Computed values

## PbF₂, film with its surfaces parallel to the (001) planes, ~8 Å thick, outermost Pb replaced by Cd
LDA results
E_vac − E_CBM: 4.06 eV

## Co2Cu2Al (I4/mmm), (001) surface, 21.9 Å film
PBEsol results
magnetization M: 0.30 Bohr magnetons per atom

## MnO2 (P42nm), Fe substituting for Mn, 1 in 12
PBE results
lattice constant a: 4.433 Å
lattice constant c: 2.868 Å
average bond length at the dopant site (6 nearest neighbors): 1.882 Å
relative change in mean atomic volume: -0.311 %

## ordered In₀.₅Ga₀.₅S, 2D sheet
HSE06@PBE results
remark: doubtful
E_vac − E_CBM: 4.09 eV

## Mg₂PCl (P6̄m2, #187)
PBEsol results
lattice constant a: 4.480 Å
lattice constant c: 5.162 Å

## ordered Mg₀.₅Zn₀.₅S₀.₅Se₀.₅(112̄0) surface (P3m1, #156), 10.0 Å thick
r2SCAN results
E_surf: 0.48 J m-2

## Bi₃SbTe₆ (Pm, #6), 2D sheet, 2 ML
rev-vdW-DF2 results
electron effective mass m*: 0.08 mₑ

## GaSc2N3 (P3m1), neutral Sc vacancy (site 3 of 4), 36-atom cell, from the pure elements
MACE-MPA-0 (machine-learned potential) results
formation energy: 7.50 eV

## In₂GaP₃(100) surface (I4̄m2, #119), 4.1 Å thick
HSE06@PBE results
E_vac − E_CBM: 3.56 eV

## monoclinic WO₃ (P2₁/c, #14), neutral O vacancy defect (site 1 of 6), 32 atoms/cell
r2SCAN results
remark: doubtful
total spin magnetic moment of the cell: 0.300 Bohr magnetons
max. atomic spin moment ms: 0.037 Bohr magnetons

## In₆Sn(110) surface (C2/m, #12), 9.7 Å thick
r2SCAN results
work function Φ: 3.96 eV

## CuPt-ordered Ga₀.₅Al₀.₅As(112̄0) surface, 8.0 Å thick
PBEsol results
E_vac − E_CBM: 4.21 eV

## Th₂Co₃Au (P6̄m2, #187)
PBEsol results
cell volume per atom: 18.9 Å3/atom

## WVSe₄, 2D sheet
PW91 results
max. atomic spin moment ms: 0.461 Bohr magnetons

## ordered MgGe₀.₅Si₀.₅O₃ (R3, #146), Al atom occupying a Si lattice site, 1 of 4 replaced
PET-OMat-S (machine-learned potential) results
ΔE_sub: 0.71 eV

## ordered Mg₀.₅Zn₀.₅O(112̄0) surface (R3m, #160), 8.2 Å thick
PBE results
valence band maximum below the vacuum level: 5.53 eV